Simulation summary

crystal	symmetry	theory	result
Sr2CoAuN	P4/mmm	r²SCAN	formation energy -0.65 eV per atom
ZnCo4Se8	F-43m	r²SCAN	elastic constant (C11) 99.6 GPa; elastic constant (C12) 55.9 GPa; elastic constant (C44) 16.5 GPa
Mg2Rh3Te	P-3m1	r²SCAN	interband ε2 (3 eV) 12; interband ε2 (5 eV) 7.7
AgRe2O8	P-1	r2SCAN+rVV10	other spins edge below the valence band top 0.14 eV; other spins edge above the conduction band bottom 2.70 eV
Pd5Au	C2/m	r²SCAN	sizes of spin moments (with spin-orbit coupling, Pd) 0.24 μB; net spin moment (with spin-orbit coupling) 1.17 μB per formula unit
RaHg5	P6/mmm	r²SCAN	plasma frequency 4.39 eV; rms Fermi velocity 7.65 ×10⁵ m/s; resistivity times mean free path 21.3 ×10⁻¹⁶ Ω m²; lowest plasma frequency 3.45 eV; highest plasma frequency 4.79 eV; resistivity times mean free path along best axis 18.9 ×10⁻¹⁶ Ω m²
ThCoGa	P-62m	r²SCAN	resistivity times mean free path along worst axis 22.5 ×10⁻¹⁶ Ω m²
C9H25IN3NaO	C2/m	r2SCAN+rVV10	field gradient Vzz (Na) 1.09 ×10²¹ V/m²; field gradient's asymmetry (Na) 0.53; quadrupole coupling size (Na) 2.75 MHz; highest NQR line (Na) 1.44 MHz; field gradient Vzz (O) -13.6 ×10²¹ V/m²; field gradient's asymmetry (O) 0.81